Computed values

With DFT-HSE06, we obtain for the yttrium–hydrogen complex (Y_{Zr}–H_{i}) in ordered Hf0.5Zr0.5O2 in No. 7 (polar orthorhombic phase, Hf and Zr in alternate (001) planes, charge +1, spin 1/2, about C1 symmetry, nucleus: Zr with 7 O at 2.07 to 2.20 Å and 1 H at 2.43 Å, 3.2 Å from the atom with the most spin) (remark: a lower, rearranged state exists; the isotropic part is numerically unsure by about 3 MHz; the isotropic part lacks core polarization) a ⁹¹Zr hyperfine interaction tensor eigenvalue closest to zero of 2.65 MHz, an A(⁹¹Zr) principal value (middle in magnitude) of 3.03 MHz and an A(⁹¹Zr) principal value (largest in magnitude) of 3.36 MHz.